DFT results

compound	system	functional	remark	result
reaction RhCp(CO)2* → RhCp(CO)* + CO* on Rh(211)	-	r2SCAN+rVV10//rev-vdW-DF2	this method puts whole depositions too far uphill; a bond is so stretched that an adsorbate may be little more than its pieces; the slab's lower magnetic state isn't used	reaction energy (each species adsorbed separately) -0.33 eV
elementary step SiH2(CH3)2* + * → SiH(CH3)2* + H* on Cu(111)	-	rev-vdW-DF2	not checked against measurements	reaction energy (each species adsorbed separately) -0.34 eV
elementary step BF2* + * → BF* + F* on Mo(111)	-	rev-vdW-DF2	not checked against measurements	reaction energy (each species adsorbed separately) -0.37 eV
breakdown of Ru(C2H5)(CO)2 already adsorbed on ruthenium (10-11) into Ru(CO)2* and C2H5*	-	r2SCAN+rVV10//rev-vdW-DF2	this method puts whole depositions too far uphill	reaction energy (each species adsorbed separately) -0.28 eV
reaction Ti(Cp)* → Ti* + (Cp)* on Si-terminated C54-TiSi2(111)	-	RPBE//rev-vdW-DF2	this method puts whole depositions too far uphill; the surface itself rearranges	reaction energy (each species adsorbed separately) 2.00 eV
the reaction MoO2(HBr)(NH)Br* → MoO2(NH)Br* + HBr* on Mo/N-terminated β-Mo2N(001)	-	RPBE//rev-vdW-DF2	this method puts whole depositions too far uphill; the program warned about an electronic state	reaction energy (each species adsorbed separately) -0.10 eV
surface decomposition of SiH2CH3* to SiHCH3* + H* on the Si termination of NiSi2(111)	-	RPBE//rev-vdW-DF2	not checked against measurements	reaction energy (each species adsorbed separately) 0.12 eV
RhH(PF3)(a) → Rh(PF3)(a) + H(a) on RhAl(110)-Al/Rh	-	optB88-vdW//rev-vdW-DF2	this method puts whole depositions too far uphill	reaction energy (each species adsorbed separately) 0.26 eV
the reaction CHCHC* → C2H2* + C* on Al-terminated θ-CuAl2(001)	-	RPBE//rev-vdW-DF2	not checked against measurements	reaction energy (each species adsorbed separately) 0.52 eV
Ti(NH2)Br3(a) → Ti(NH2)Br2(a) + Br(a) on TiN(100)-N/Ti	-	rev-vdW-DF2	this method puts whole depositions too far uphill	reaction energy (each species adsorbed separately) 0.88 eV
adsorbate-free GaAs(001) with the c(4×4)α structure	reaction In(CH3)3(g) → In(CH3)2* + CH3* (dissociative adsorption; In(CH3)2 goes to the As atom and CH3 to the Ga atom) at the two atoms of one dimer (bare Ga and bare As), the block's central dimer, A_cell = 1.28 nm²	RPBE//r2SCAN+rVV10	not checked against measurements	reaction energy (from the separated reactants to the product) -0.67 eV
Ir(111) with 3.9 F per nm² on its terrace	etch step *IrF3 + *F → IrF4(g) (the Ir is an adatom, and takes F from the terrace), 1.02 nm² cell	RPBE//r2SCAN+rVV10	not checked against measurements	reaction energy (to the adsorbed products, before desorption) 0.63 eV; reaction energy (to the adsorbed product in its lowest form found) 0.52 eV